Formula	Space group	Functional	Result	expt.
FePd5	R32	r2SCAN meta-GGA	density 11.10 g/cm3; average distance from each atom to its closest neighbor 2.739 angstrom; lattice parameter a 4.754 angstrom; unit cell dimension c 13.48 angstrom; average distance from the Fe site to its 12 nearest neighbors 2.745 angstrom	-
MgGaSbS	R3m	HSE06 hybrid DFT	density 3.921 g/cm3; average distance from each atom to its closest neighbor 2.472 angstrom; lattice parameter a 4.210 angstrom; average distance from the Mg site to its 4 nearest neighbors 2.604 angstrom	-
AlGeTe3	P21/m	DFT (PBEsol)	density 5.503 g/cm3; average distance from each atom to its closest neighbor 2.663 angstrom; lattice parameter a 6.005 angstrom; unit cell dimension b 3.936 angstrom; unit cell dimension c 12.32 angstrom; β angle of the conventional unit cell 90.23 °	-
Mg3Zn3S2Se4	P3m1	DFT (PBEsol)	density 3.895 g/cm3; average distance from each atom to its closest neighbor 2.434 angstrom; lattice parameter a 4.024 angstrom; unit cell dimension c 19.73 angstrom; average distance from the Mg site to its 4 nearest neighbors 2.485 angstrom	-
CaCuSb2	P4/nmm	r2SCAN meta-GGA	density 5.985 g/cm3; average distance from each atom to its closest neighbor 2.892 angstrom; lattice parameter a 4.360 angstrom; unit cell dimension c 10.13 angstrom; average distance from the Cu site to its 4 nearest neighbors 2.618 angstrom	-
LiTaPt2	P4/mmm	DFT (PBEsol)	density 16.87 g/cm3; average distance from each atom to its closest neighbor 2.620 angstrom; lattice parameter a 2.869 angstrom; average distance from the Ta site to its 12 nearest neighbors 2.798 angstrom	-
NbSiC2	R3m	r2SCAN meta-GGA	density 4.897 g/cm3; average distance from each atom to its closest neighbor 1.960 angstrom; lattice parameter a 3.201 angstrom; unit cell dimension c 16.62 angstrom; average distance from the Nb site to its 4 nearest neighbors 2.082 angstrom	-
Ta8Nb2MnMo	I4/mmm	r2SCAN meta-GGA	density 14.36 g/cm3; average distance from each atom to its closest neighbor 2.783 angstrom; lattice parameter a 4.569 angstrom; unit cell dimension c 19.77 angstrom; average distance from the Mn site to its 8 nearest neighbors 2.745 angstrom	-
MgSnBr6	P312	HSE06 hybrid DFT	density 4.533 g/cm3; average distance from each atom to its closest neighbor 2.645 angstrom; lattice parameter a 6.582 angstrom; unit cell dimension c 6.078 angstrom; average distance from the Br site to its 2 nearest neighbors 2.678 angstrom	-
ZnIn5	Cmmm	r2SCAN meta-GGA	density 7.262 g/cm3; average distance from each atom to its closest neighbor 3.099 angstrom; lattice parameter a 4.881 angstrom; unit cell dimension b 13.54 angstrom; unit cell dimension c 4.425 angstrom; average distance from the In site to its 12 nearest neighbors 3.270 angstrom	-
CaZnGe2O6	R-3	HSE06 hybrid DFT	density 4.656 g/cm3; average distance from each atom to its closest neighbor 1.937 angstrom; lattice parameter a 5.028 angstrom; unit cell dimension c 16.94 angstrom; average distance from the Ca site to its 6 nearest neighbors 2.379 angstrom	-
Ba2SrGaO	P4/mmm	r2SCAN meta-GGA	density 4.905 g/cm3; average distance from each atom to its closest neighbor 2.850 angstrom; lattice parameter a 5.487 angstrom; unit cell dimension c 5.037 angstrom; average distance from the Ga site to its 12 nearest neighbors 3.776 angstrom	-
ZrPt4S7Se3	P3m1	r2SCAN+rVV10	density 7.345 g/cm3; average distance from each atom to its closest neighbor 2.455 angstrom; lattice parameter a 3.620 angstrom; unit cell dimension c 26.56 angstrom; average distance from the Zr site to its 6 nearest neighbors 2.609 angstrom	-
GeSn11	P31m	r2SCAN meta-GGA	density 5.582 g/cm3; average distance from each atom to its closest neighbor 2.763 angstrom; lattice parameter a 7.925 angstrom; unit cell dimension c 7.538 angstrom; average distance from the Sn site to its 4 nearest neighbors 2.824 angstrom	-
IrCo6Ti5	Cmmm	r2SCAN meta-GGA	density 8.594 g/cm3; average distance from each atom to its closest neighbor 2.474 angstrom; lattice parameter a 4.009 angstrom; unit cell dimension b 12.03 angstrom; unit cell dimension c 6.295 angstrom; average distance from the Ti site to its 12 nearest neighbors 2.647 angstrom	-
MgHg2S2Se	Cmc21	HSE06 hybrid DFT	density 6.050 g/cm3; average distance from each atom to its closest neighbor 2.510 angstrom; lattice parameter a 12.53 angstrom; unit cell dimension b 7.264 angstrom; unit cell dimension c 6.859 angstrom; average distance from the Mg site to its 4 nearest neighbors 2.512 angstrom	-
ScWCr	Imma	DFT (PBEsol)	density 9.595 g/cm3; lattice parameter a 5.103 angstrom; unit cell dimension b 5.275 angstrom; average distance from the Cr site to its 12 nearest neighbors 2.803 angstrom	-
Ag3In5	Pmmm	r2SCAN meta-GGA	density 8.509 g/cm3; average distance from each atom to its closest neighbor 3.038 angstrom; lattice parameter a 4.371 angstrom; unit cell dimension b 4.473 angstrom; unit cell dimension c 8.960 angstrom; average distance from the In site to its 12 nearest neighbors 3.158 angstrom	-
IrCo2Ni2Si10	R3m	r2SCAN meta-GGA	density 5.952 g/cm3; average distance from each atom to its closest neighbor 2.303 angstrom; lattice parameter a 3.802 angstrom; unit cell dimension c 47.36 angstrom; average distance from the Ir site to its 8 nearest neighbors 2.438 angstrom	-
Ru3NiGe4	Pm	r2SCAN meta-GGA	density 9.400 g/cm3; average distance from each atom to its closest neighbor 2.440 angstrom; lattice parameter a 5.822 angstrom; unit cell dimension b 3.099 angstrom; unit cell dimension c 6.389 angstrom; β angle of the conventional unit cell 90.05 °	-
TaTi2W3Al2	C2	r2SCAN meta-GGA	density 11.46 g/cm3; average distance from each atom to its closest neighbor 2.569 angstrom; lattice parameter a 7.053 angstrom; unit cell dimension b 7.120 angstrom; unit cell dimension c 5.092 angstrom; β angle of the conventional unit cell 90.77 °	-
CsMg3CdP3	Pmm2	r2SCAN meta-GGA	density 3.360 g/cm3; average distance from each atom to its closest neighbor 2.727 angstrom; lattice parameter a 4.366 angstrom; unit cell dimension b 4.389 angstrom; unit cell dimension c 10.60 angstrom; mean first-shell distance at the P site 2.639 angstrom	-
Nb3CrC2N2	P3m1	r2SCAN meta-GGA	density 7.539 g/cm3; average distance from each atom to its closest neighbor 2.155 angstrom; lattice parameter a 3.020 angstrom; unit cell dimension c 10.67 angstrom; average distance from the Cr site to its 6 nearest neighbors 2.156 angstrom	-
V2MoCrN4	P-6m2	r2SCAN meta-GGA	density 7.207 g/cm3; average distance from each atom to its closest neighbor 2.067 angstrom; lattice parameter a 2.768 angstrom; unit cell dimension c 10.62 angstrom; average distance from the V site to its 6 nearest neighbors 2.073 angstrom	-
Cs2NaSbClF5	I4mm	HSE06 hybrid DFT	density 4.169 g/cm3; average distance from each atom to its closest neighbor 2.478 angstrom; lattice parameter a 6.595 angstrom; unit cell dimension c 9.910 angstrom; average distance from the Sb site to its 5 nearest neighbors 2.201 angstrom	-
NbW2Al5	P4/mmm	r2SCAN meta-GGA	density 8.011 g/cm3; average distance from each atom to its closest neighbor 2.760 angstrom; lattice parameter a 3.903 angstrom; unit cell dimension c 8.103 angstrom; average distance from the Nb site to its 12 nearest neighbors 2.811 angstrom	-
HfVSe3Te	P3m1	rVV10	density 6.591 g/cm3; average distance from each atom to its closest neighbor 2.653 angstrom; lattice parameter a 3.708 angstrom; unit cell dimension c 12.57 angstrom; average distance from the V site to its 6 nearest neighbors 2.660 angstrom	-
La2AgAuSn4	Amm2	r2SCAN meta-GGA	density 8.481 g/cm3; average distance from each atom to its closest neighbor 3.023 angstrom; lattice parameter a 7.557 angstrom; unit cell dimension b 4.599 angstrom; unit cell dimension c 11.91 angstrom; average distance from the Sn site to its 5 nearest neighbors 2.976 angstrom	-
NiAgSn2	P21/m	DFT (PBEsol)	density 9.019 g/cm3; average distance from each atom to its closest neighbor 2.671 angstrom; lattice parameter a 5.477 angstrom; unit cell dimension b 4.063 angstrom; unit cell dimension c 7.189 angstrom; β angle of the conventional unit cell 111.6 °	-
WAg3	Pm-3m	r2SCAN meta-GGA	density 12.39 g/cm3; average distance from each atom to its closest neighbor 2.886 angstrom; lattice parameter a 4.081 angstrom; average distance from the W site to its 12 nearest neighbors 2.886 angstrom	-
Ag3Pd3Sn2	R3m	r2SCAN meta-GGA	density 10.60 g/cm3; average distance from each atom to its closest neighbor 2.780 angstrom; lattice parameter a 4.598 angstrom; unit cell dimension c 22.60 angstrom; mean first-shell distance at the Pd site 2.958 angstrom	-
UCuAs2	P4/nmm	DFT (PBEsol)	density 10.54 g/cm3; average distance from each atom to its closest neighbor 2.667 angstrom; lattice parameter a 3.905 angstrom; unit cell dimension c 9.324 angstrom; average distance from the Cu site to its 8 nearest neighbors 2.631 angstrom	density = 10.04 g/cm³ (tetragonal)